Within r2SCAN, Hf4CuGa (space group P4/mcc) is found to have an intensity reflection coefficient at 450 nm of 46 %, an intensity reflection coefficient at 550 nm of 50 %, an intensity reflection coefficient at 633 nm of 55 % and an intensity reflection coefficient at 650 nm of 56 %.
Hf3Zn2Ga2 (space group Immm, no. 71) was studied in r2SCAN, where its intensity reflection coefficient at 450 nm equals 43 %, its intensity reflection coefficient at 550 nm equals 44 %, its intensity reflection coefficient at 633 nm equals 47 % and its intensity reflection coefficient at 650 nm equals 48 %.
Ni3CdN (space group Pm-3m, no. 221) was studied in r2SCAN, where its intensity reflection coefficient at 450 nm equals 38 %, its intensity reflection coefficient at 550 nm equals 35 %, its intensity reflection coefficient at 633 nm equals 39 % and its intensity reflection coefficient at 650 nm equals 39 %.
SrEuAu2Sb2 (space group P-3m1, no. 164) was studied in r2SCAN+rVV10, where its intensity reflection coefficient at 450 nm equals 47 %, its intensity reflection coefficient at 550 nm equals 53 %, its intensity reflection coefficient at 633 nm equals 51 % and its intensity reflection coefficient at 650 nm equals 49 %.
Sc2Ir3Si5 (space group Ibam, no. 72) was studied in r2SCAN, where its intensity reflection coefficient at 450 nm equals 44 %, its intensity reflection coefficient at 550 nm equals 42 %, its intensity reflection coefficient at 633 nm equals 44 % and its intensity reflection coefficient at 650 nm equals 44 %.
Within r2SCAN, Sr2Pd6Sb3 (space group P-62m) is found to have an intensity reflection coefficient at 450 nm of 56 %, an intensity reflection coefficient at 550 nm of 55 %, an intensity reflection coefficient at 633 nm of 53 % and an intensity reflection coefficient at 650 nm of 52 %.
Within r2SCAN, Hf8In (space group I4/mmm, no. 139) is found to have an intensity reflection coefficient at 450 nm of 49 %, an intensity reflection coefficient at 550 nm of 53 %, an intensity reflection coefficient at 633 nm of 57 % and an intensity reflection coefficient at 650 nm of 58 %.
MgAg6Al6 (space group P6/mmm, no. 191) was studied in r2SCAN, where its intensity reflection coefficient at 450 nm equals 72 %, its intensity reflection coefficient at 550 nm equals 72 %, its intensity reflection coefficient at 633 nm equals 69 % and its intensity reflection coefficient at 650 nm equals 68 %.
Zr2TiAg (space group P4/mmm, no. 123) was studied in r2SCAN, where its intensity reflection coefficient at 450 nm equals 53 %, its intensity reflection coefficient at 550 nm equals 63 %, its intensity reflection coefficient at 633 nm equals 69 % and its intensity reflection coefficient at 650 nm equals 69 %.
Li2Rh (space group P6/mmm, no. 191) was studied in r2SCAN, where its intensity reflection coefficient at 450 nm equals 68 %, its intensity reflection coefficient at 550 nm equals 68 %, its intensity reflection coefficient at 633 nm equals 68 % and its intensity reflection coefficient at 650 nm equals 67 %.
Within r2SCAN, Ba2Co2Ge2C (space group P-1, no. 2) is found to have an intensity reflection coefficient at 450 nm of 38 %, an intensity reflection coefficient at 550 nm of 40 %, an intensity reflection coefficient at 633 nm of 43 % and an intensity reflection coefficient at 650 nm of 43 %.
Within r2SCAN, La2Rh3CuP4 (space group P-4m2) is found to have an intensity reflection coefficient at 450 nm of 38 %, an intensity reflection coefficient at 550 nm of 36 %, an intensity reflection coefficient at 633 nm of 43 % and an intensity reflection coefficient at 650 nm of 45 %.
Within r2SCAN, La2CuSi (space group Amm2, no. 38) is found to have an intensity reflection coefficient at 450 nm of 49 %, an intensity reflection coefficient at 550 nm of 54 %, an intensity reflection coefficient at 633 nm of 51 % and an intensity reflection coefficient at 650 nm of 50 %.
La3Sc2Ga4 (space group C2/m, no. 12) was studied in r2SCAN, where its intensity reflection coefficient at 450 nm equals 50 %, its intensity reflection coefficient at 550 nm equals 53 %, its intensity reflection coefficient at 633 nm equals 53 % and its intensity reflection coefficient at 650 nm equals 53 %.
Within r2SCAN+rVV10, Y8Bi3SbTe4 (space group R-3m) is found to have an intensity reflection coefficient at 450 nm of 34 %, an intensity reflection coefficient at 550 nm of 32 %, an intensity reflection coefficient at 633 nm of 28 % and an intensity reflection coefficient at 650 nm of 27 %.
NiPS (space group Pmn21, no. 31) was studied in r2SCAN, where its intensity reflection coefficient at 450 nm equals 47 %, its intensity reflection coefficient at 550 nm equals 41 %, its intensity reflection coefficient at 633 nm equals 36 % and its intensity reflection coefficient at 650 nm equals 36 %.